| crystal | case | functional | remark | log10 of the zero-point-corrected reverse rate per second (at 125 °C) | log10 of the zero-point-corrected reverse rate per second (at 400 °C) |
|---|---|---|---|---|---|
| normal Hf–O bond near the HfO2/Ge interface on the (001) face | 1.8 Å into the amorphous HfO2 from interface 1, the upper (001) face of Ge against HfO2, total charge 0, reaction: among the atoms of Hf-O + H2O, a step that breaks Ge-Ge, O-Hf, O-Hf, Hf-O and O-H and forms Ge-O, Hf-O, Hf-O and O-H | r2SCAN+rVV10 + transition-state theory with a kT/h prefactor | one path at one site in one model; a more direct path may be much lower; an end point may not be fully relaxed; r2SCAN's zero-point terms may not suit the hybrids; not checked against measurements | -16.8 | -4.4 |
| near-interface Si dangling bond backed by three Si, SiO2 on Si(001) | 0.7 Å into the Si from interface 2, total charge +1, reaction: Si-H → bare Si + H on a nearby anion | HISS + transition-state theory with a kT/h prefactor | one path at one site in one model; the same calculation in HSE06 missed its lab check | 7.7 | 10.0 |
| V_O near the SiO2/Ge(001) interface | 0.5 Å into the amorphous SiO2 from interface 1, total charge 0, reaction: Si-Ge + H2 → Si-H + H-Ge | r2SCAN + transition-state theory with a kT/h prefactor | one path at one site in one model; an end point may not be fully relaxed; may include a change elsewhere in the stack; more than one step, with one saddle converged; not checked against measurements | -7.2 | 1.3 |